First-principles data

layered hexagonal (held flat) ZnO with Be on 8.33% of the cation sites, clamped to the wurtzite phase's (0001) plane at 0% biaxial strain, one quasi-random Zn44Be4O48 cell
functional: HSE06 on r²SCAN+rVV10 geometries
remark: this method missed its lab check
calculated band-gap energy (counting any defect levels): 3.01 eV

Al-doped orthorhombic Pbcn HfO2 with 12.5% of cation sites doped and charge-compensating O vacancies on 3.12% of O sites, clamped to the polar phase's (001) plane at -2% biaxial strain, in its own lowest orientation, one quasi-random Hf28Al4O62 cell
functional: HSE06 on r²SCAN+rVV10 geometries
remark: not checked against measurements
calculated band-gap energy (counting any defect levels): 5.69 eV

KNbO3 perovskite, (110) film at +2% biaxial strain, space group Cm
functional: DD-PBE0 on r²SCAN+rVV10 geometries
remark: not checked against measurements; functionals give different space groups; one mode may be slightly unstable
calculated band-gap energy: 3.86 eV

Ga-substituted Pbca Hf0.75Zr0.25O2 (antipolar orthorhombic), Ga/(all cations) = 12.5%, compensating O vacancy site fraction = 3.12%, stress-free, one quasi-random Hf21Zr7Ga4O62 cell
functional: PBEsol
remark: not checked against measurements
calculated band-gap energy (counting any defect levels): 3.84 eV

HfO2:(La,Nb) in the polar Pca2₁ phase, on 6.25% and 6.25% of cation sites respectively, (001) film at 0% biaxial strain, one quasi-random Hf28La2Nb2O64 cell, uniform polarization reversal through the tetragonal structure
functional: HSE06 on r²SCAN+rVV10 geometries
calculated band-gap energy (at the transition state): 4.76 eV

perovskite BaTiO3:(Bi,K) with 1 Bi and 1 K on the Ba sublattice, 8 formula units, lowest arrangement found, stress-free, space group Cm
functional: HSE06 on r²SCAN+rVV10 geometries
remark: not checked against measurements; functionals give different space groups
calculated band-gap energy: 3.35 eV

a bilayer of GaSe-type GaInTe2 (Te-In-Ga-Te from the bottom) on GaSe-type GaInTe2 (Te-Ga-In-Te from the bottom) in AbbA BccB stacking, sites lettered from the bottom, anions in capitals
functional: r²SCAN+rVV10
remark: not checked against measurements
calculated band-gap energy: 1.27 eV

tetragonal (P42/nmc) phase of ZrO2 with cation-site V on 12.5% of cation sites and anion-site N on 6.25% of anion sites, stress-free, one quasi-random Zr28V4O60N4 cell
functional: LDA
remark: not checked against measurements; the tetragonal cell is distorted, and is tetragonal only on average
calculated band-gap energy (counting any defect levels): 2.07 eV

polar orthorhombic (Pca21) Hf0.5Zr0.5O2 with Zn on 3.12% of the cation sites and compensating vacancies on 1.56% of the O sites, (111) film at +2% biaxial strain, one quasi-random Zr16Hf15ZnO63 cell, uniform polarization reversal with oxygen crossing the cation planes, through Pbcm
functional: HSE06 on r²SCAN+rVV10 geometries
calculated band-gap energy (at the transition state): 4.94 eV

Mn-doped rocksalt ZnO with 16.7% of the cation sites substituted, stress-free, one quasi-random Zn40Mn8O48 cell
functional: r²SCAN
remark: the same calculation in HSE06 missed its lab check; a structure has almost no gap, so the k-mesh may be too coarse
calculated band-gap energy (counting any defect levels): 0.03 eV

MoSe2 5-layer with stacking sequence AbA/BcB/CaC/BcB/AbA, sites lettered from the bottom, anions in capitals
functional: HSE06 on r²SCAN+rVV10 geometries
remark: not checked against measurements
calculated band-gap energy: 1.50 eV

wz-ZnS with a cation-site Mg concentration of 4.17%, stress-free, one quasi-random Zn46Mg2S48 cell, lowest unconstrained path found for polarization reversal in 48 formula units
functional: HSE06 on r²SCAN+rVV10 geometries
calculated band-gap energy (at the transition state): 3.50 eV

H-MoTe2 monolayer on a polar monolayer of CuGaP2Se6, √3×√3 on 1×1 cells, rotated by 30°, the polar layer strained to fit, the polar layer's dipole away from H-MoTe2, which lies on its side without the Cu
functional: optB86b-vdW
remark: not checked against measurements; the polarity is only the starting one, as the polar layer doesn't keep both
calculated band-gap energy: 0.65 eV

perovskite SrZrO3 supercell of 8 formula units with 1 Zr replaced by Sc and 1 H added interstitially, lowest arrangement found, stress-free, space group P1
functional: DD-PBE0 on r²SCAN+rVV10 geometries
remark: not checked against measurements
calculated band-gap energy: 5.78 eV

rock-salt AlN co-doped with 12.5 at.% Ca and 12.5 at.% Sn (cation basis), stress-free, one quasi-random Al36Ca6Sn6N48 cell
functional: r²SCAN
remark: the same calculation in HSE06 missed its lab check
calculated band-gap energy (counting any defect levels): 2.60 eV

GdScO3 perovskite, (111) film at 0% biaxial strain, space group Pnma
functional: LDA
remark: not checked against measurements; functionals give different space groups; 4f levels left out
calculated band-gap energy: 4.30 eV

(Bi, H) co-doped rutile TiO2 (1 Ti-site Bi and 1 interstitial H in 16 f.u.), lowest arrangement found, stress-free, space group P1
functional: DD-PBE0 on r²SCAN+rVV10 geometries
remark: not checked against measurements; the rutile cell can't hold a distortion that may lower it
calculated band-gap energy: 2.37 eV

a bilayer of PtSSe (Se-Pt-S from the bottom) on GaS in AbbA BaC stacking, sites lettered from the bottom, anions in capitals, strained to a common lattice
functional: rev-vdW-DF2
remark: not checked against measurements
calculated band-gap energy: 1.50 eV

antipolar orthorhombic Hf0.5Zr0.5O2 (Pbca) with 3.12% C substitution on the anion sublattice and 3.12% compensating vacancies on the O sublattice, stress-free, one quasi-random Hf16Zr16C2O60 cell
functional: PBEsol
remark: not checked against measurements
calculated band-gap energy (counting any defect levels): 2.23 eV

polar orthorhombic (Pca21) Hf0.5Zr0.5O2 with K on 6.25% of the cation sites and compensating vacancies on 4.69% of the O sites, stress-free, one quasi-random Hf15Zr15K2O61 cell
functional: HSE06 on r²SCAN+rVV10 geometries
remark: not checked against measurements; a more distorted form of the stress-free polar phase is lower
calculated band-gap energy (counting any defect levels): 5.05 eV

antiparallel (AP) GaSe-type AlSe on SnS2, stacked AbC BaaB from bottom to top, sites lettered from the bottom, anions in capitals, strained to a common lattice
functional: HSE06 on r²SCAN+rVV10 geometries
remark: not checked against measurements
calculated band-gap energy: 1.35 eV

tetragonal (P42/nmc) phase of Hf0.5Zr0.5O2 doped with Al on 12.5% of cation sites, with 3.12% of the O sites vacant for charge compensation, clamped to the polar phase's (001) plane at -2% biaxial strain, in its own lowest orientation, one quasi-random Hf14Zr14Al4O62 cell
functional: HSE06 on r²SCAN+rVV10 geometries
remark: not checked against measurements; the tetragonal cell is distorted, and is tetragonal only on average
calculated band-gap energy (counting any defect levels): 5.45 eV

tetragonal (P42/nmc) ZrO2 with La on 6.25% of the cation sites and Cl on 3.12% of the anion sites, stress-free, one quasi-random Zr30La2O62Cl2 cell
functional: HSE06
remark: not checked against measurements; the tetragonal cell is distorted, and is tetragonal only on average
calculated band-gap energy (counting any defect levels): 5.33 eV

polar orthorhombic (Pca21) HfO2 with Ti on 12.5% of the cation sites, (111) film at -2% biaxial strain, one quasi-random Hf28Ti4O64 cell, uniform polarization reversal with the polar and spacer layers swapping roles
functional: HSE06 on r²SCAN+rVV10 geometries
calculated band-gap energy (at the transition state): 4.93 eV